Formula, Case, Theory, Remark, Result
α-cristobalite SiO₂ cut along the (101) plane and hydroxylated to 4.9 Q³ Si–OH groups per nm², "etch step (*O)3Si(CF3) + HCl(g) → (*O)3SiCl + CHF3(g) (HCl replacing CF3), simulation cell of 1.63 nm²", r²SCAN+rVV10, not checked against measurements, E_ads of the reactant (negative if bound) -0.42 eV
silicon (100) surface in the 2×1 reconstruction with one hydrogen atom at each end of every dimer, "etch step (*Si)2(*SiH)Si• + CHF3(g) → (*Si)2(*SiH)SiF + CHF2(g) (the dangling bond taking F from CHF3), simulation cell of 1.18 nm²", HSE06-D3(BJ)//r²SCAN+rVV10 with a CCSD(T) cluster correction, not checked against measurements, E_ads of the reactant (negative if bound) -0.15 eV; overall reaction energy (isolated reactants to isolated products) -0.31 eV; final-state energy relative to the separated reactants (products still adsorbed) -0.47 eV; desorption energy E_des of the volatile product 0.16 eV
"Ge(111), with one H on each top Ge atom", "etch step (*Ge)GeI3 + I2(g) → *GeI + GeI4(g) (I2 breaking the last Ge-Ge back bond; once the site has reacted with 2 HI), 1.25 nm² cell", r²SCAN+rVV10, not checked against measurements, "reactant adsorption energy before reaction (negative means binding) -0.58 eV; overall reaction energy, separated reactants to separated products -1.11 eV"